Simulation summary

stannic sulfide in R-3m, rhombohedral / rev-vdW-DF2 / theoretical E_gap 0.83 eV; vs observed: SnS2 (P-3m1): band gap 2.28 eV (single crystal, 300 K, indirect, XPS and IPES)
hcp Ar in P63/mmc / rVV10 / theoretical E_gap 8.31 eV; vs observed: Ar (solid, Fm-3m): band gap 14.17 eV (Wannier exciton series limit, exciton absorption spectra)